MoRh$_{2}$O$_{6}$ (0 0 1) in P4$_{2}$/mnm, tetragonal, film 13.5 angstroms in thickness by HISS (remark: doubtful) -> calculated band gap E$_{g}$ 0.97 eV
Zn$_{4}$CdSe$_{4}$Te (0 1 0) in Imm2, orthorhombic, film 8.2 angstroms in thickness by hybrid DFT (HSE06) -> ionization potential 5.53 eV
ZrTl$_{4}$S$_{4}$ in C2/m, monoclinic, substitutional Ca on the Tl site ($\mathrm{Ca_{Tl}}$) (4-fold site), 1 out of 12 by DFT (LDA) (remark: doubtful) -> net spin magnetization integrated over the cell 0.000 μ_B, maximum local spin moment 0.000 μ_B
Ge$_{2}$Si in C222$_{1}$, orthorhombic, substitutional Bi on the Ge site ($\mathrm{Bi_{Ge}}$) (site 2 of 3), 1 out of 32 by DFT (r2SCAN) -> lattice parameter along the a axis 8.346 Å, lattice constant b 8.358 Å, c lattice constant 6.967 Å, mean dopant–neighbour distance over the 4 closest atoms 2.723 Å, lattice volume change on a per-atom basis 1.535 %